Calculated properties

Compound & System & Method & Remark & I$_{IR}$ per cell (E ⊥ surface) [km/mol] \\
\hline
α-cristobalite SiO2(101) with 4.9 single silanols per nm² & band of the symmetric B-O stretch of OH bonded to B (mixed with the Si-O stretch of O bonded to B and Si; motion of the slab's own bonds; one mode per cell) at the reacting site before the step B-O-H* + Hf(NMe2)4 → B-O-Hf(NMe2)3* + HNMe2 (earlier: BCl3 binds at O-H and loses Cl as HCl, then H2O replaces the grafted group's Cl with OH, releasing HCl (twice)), 1.6 nm² cell & GGA-PBEsol & not checked against measurements; less sure, as it couples to atoms that were held & 22 \\
Si(100)-(2×1)-H phase with all dimers doubly occupied as H–Si–Si–H & band of the C-C stretch of CH bonded to two C and Hf (mixed with the bend of CH bonded to two C and Hf; the 2nd highest in wavenumber of 3 such; 5 modes per cell) at the reacting site after the step Si-H* + Hf(MeCp)2Me(OMe) → Si-Hf(MeCp)2(OMe)* + CH4, A$_{cell}$ = 1.2 nm² & r2SCAN+rVV10 & not checked against measurements; the product may have lower forms & 1.8 \\